Computed values

An aluminum atom occupying a platinum lattice site in CoPt4 (C2/m) (1 in 24) was studied in GGA-PBEsol, where its N(E) within ~0.4 eV of EF equals 1.219 states/eV per atom, its DOS spin polarization near EF equals -28.15 %, its M_tot per cell equals 16.11 Bohr magnetons and its largest on-site spin moment equals 1.977 Bohr magnetons.

Within GGA-PBEsol, Ta4VB6 (P2/m) is found to have a N(E) within ~0.4 eV of EF of 0.300 states/eV per atom.

Neutral cobalt on the nickel site (next to 9 Co and 3 Ni) in Co13Ni3 (Amm2) (32-atom cell) was studied in EV93, where its N(E) within ~0.4 eV of EF equals 0.900 states/eV per atom, its DOS spin polarization near EF equals -68.21 %, its M_tot per cell equals 47.84 Bohr magnetons and its largest on-site spin moment equals 1.701 Bohr magnetons.

Within r2SCAN+rVV10, a gallium atom occupying an aluminum lattice site (site 2 of 3) in Pt2NiAl3 (R3m) (4.76% Ga) is found to have a N(E) within ~0.4 eV of EF of 0.469 states/eV per atom.

Within r²SCAN, a zinc atom occupying an aluminum lattice site in Mg4AlSn (P4/mmm) (1 in 4) is found to have a N(E) within ~0.4 eV of EF of 0.323 states/eV per atom.

A tin atom occupying a gallium lattice site in In2GaTe3 (P-3m1) (1 in 4) was studied in GGA-PBEsol, where its N(E) within ~0.4 eV of EF equals 0.446 states/eV per atom.

Sr4PdAu7Sn2Ge6 (I-42m) was studied in SG4, where its N(E) within ~0.4 eV of EF equals 0.431 states/eV per atom.

Within GGA-PBEsol, ScGeSe (P4/nmm) (remark: doubtful) is found to have a N(E) within ~0.4 eV of EF of 0.388 states/eV per atom.

Pb substituting for Sb in La3CSb (P63/mmc) (1 in 6) was studied in r²SCAN, where its N(E) within ~0.4 eV of EF equals 0.800 states/eV per atom.

Within GGA-PBEsol, hexagonal magnesium diboride is found to have a N(E) within ~0.4 eV of EF of 0.228 states/eV per atom.

Within GGA-PBEsol, an aluminum atom occupying a tin lattice site (site 5 of 5) in Y2Rh3Sn5 (P21) (1 in 20) is found to have a N(E) within ~0.4 eV of EF of 0.441 states/eV per atom.

A neutral aluminum vacancy in LaPd5Al2 (I4/mmm) (32-atom cell) was studied in r²SCAN, where its N(E) within ~0.4 eV of EF equals 0.307 states/eV per atom.

Fe15Si (Pm-3m) was studied in LDA, where its N(E) within ~0.4 eV of EF equals 1.071 states/eV per atom, its DOS spin polarization near EF equals 20.34 % and its largest on-site spin moment equals 2.334 Bohr magnetons.

Within AM05, a tin atom occupying a germanium lattice site (site 1 of 2) in Si4CGe3 (P-4m2) (1 in 12) is found to have a N(E) within ~0.4 eV of EF of 0.114 states/eV per atom.

Within r²SCAN, a neutral Ga-on-Sc antisite (14-fold site) in Sc5Ga2Si (Fmmm) (32-atom cell) is found to have a N(E) within ~0.4 eV of EF of 0.889 states/eV per atom.

Within r2SCAN+SOC, a neutral scandium vacancy (next to 3 As, 2 S and 1 Se) in Sc6As3SeS2 (C2/m) (36-atom cell) is found to have a N(E) within ~0.4 eV of EF of 0.316 states/eV per atom.

Zr2GaSb3 (P-4m2) was studied in GAM, where its N(E) within ~0.4 eV of EF equals 0.409 states/eV per atom.

Within r²SCAN, Pd substituting for Rh in CaMg8Rh4 (I4/mmm) (6.25% Pd) (remark: doubtful: the average over energy may be far from the value at the Fermi level itself, and can even change the other way) is found to have a N(E) within ~0.4 eV of EF of 0.464 states/eV per atom.

WNiIrCo (Ama2) was studied in GGA-PBEsol, where its N(E) within ~0.4 eV of EF equals 0.877 states/eV per atom, its DOS spin polarization near EF equals -8.79 %, its largest on-site spin moment equals 0.326 Bohr magnetons and its formation energy referenced to the Ama2 phases of WIr2Co and WNi2Co equals 21.37 meV/atom.

A phosphorus atom occupying a selenium lattice site (next to 3 Mo and 1 Y) in Chevrel-phase YMo6Se8 (1 in 16) was studied in vdW-DF3-opt2, where its N(E) within ~0.4 eV of EF equals 0.350 states/eV per atom.

Within r2SCAN+SOC, a neutral vanadium vacancy (site 1 of 2) in Nb3WV2C6 (Pm) (24-atom cell) is found to have a N(E) within ~0.4 eV of EF of 0.365 states/eV per atom.

Ca3Au2Ga7 (C2/m) was studied in HSE, where its N(E) within ~0.4 eV of EF equals 0.297 states/eV per atom.

Within r²SCAN, a nickel atom occupying a vanadium lattice site in layered perovskite Sr2VO4 (1 in 5) is found to have a N(E) within ~0.4 eV of EF of 0.181 states/eV per atom, a DOS spin polarization near EF of 93.76 %, a M_tot per cell of 4 Bohr magnetons and a largest on-site spin moment of 1.634 Bohr magnetons.

Within r²SCAN, a neutral Ba vacancy (site 1 of 3) in Ba3Mn2CoO9 (R3m) (30-atom cell) (remark: doubtful: the average over energy may be far from the value at the Fermi level itself, and can even change the other way) is found to have a N(E) within ~0.4 eV of EF of 0.300 states/eV per atom and a DOS spin polarization near EF of -66.16 %.

Within HSE, an aluminum atom occupying a gold lattice site in Nb3AuN (R-3m) (1 in 7) is found to have a N(E) within ~0.4 eV of EF of 0.586 states/eV per atom.

Within GGA-PBEsol, the neutral hydrogen interstitial in Ca5Mg (P-6m2) (24-atom cell) is found to have a N(E) within ~0.4 eV of EF of 1.131 states/eV per atom.

Ga substituting for Si in PtSi2 (Pnnm) (1 in 16) was studied in HSE, where its N(E) within ~0.4 eV of EF equals 0.263 states/eV per atom.

Ca2Mg3Ga (R-3m) was studied in GGA-PBEsol, where its N(E) within ~0.4 eV of EF equals 0.630 states/eV per atom, its G_VRH equals 22.60 GPa, its aggregate Young's modulus Y (VRH) equals 55.85 GPa, its elastic stiffness c11 equals 65.29 GPa, its elastic stiffness c12 equals 20.64 GPa and its elastic stiffness c13 equals 18.11 GPa.

Within r²SCAN, Nb substituting for Au (next to 10 Au and 2 Sn) in Au5Sn (R32) (1 in 20) is found to have a N(E) within ~0.4 eV of EF of 0.356 states/eV per atom.

An arsenic atom occupying a phosphorus lattice site in MgNiP (P63/mmc) (1 in 8) was studied in TPSS, where its N(E) within ~0.4 eV of EF equals 0.479 states/eV per atom.

Within rev-vdW-DF2, HfNb2Te6 (C2/m) is found to have a N(E) within ~0.4 eV of EF of 0.575 states/eV per atom.

Within r2SCAN+rVV10, a barium atom occupying a calcium lattice site (20-fold site) in Ca3PtNi8 (R-3m) (1 in 9) is found to have a N(E) within ~0.4 eV of EF of 0.833 states/eV per atom, a DOS spin polarization near EF of -50.62 %, a M_tot per cell of 9.208 Bohr magnetons and a largest on-site spin moment of 0.512 Bohr magnetons.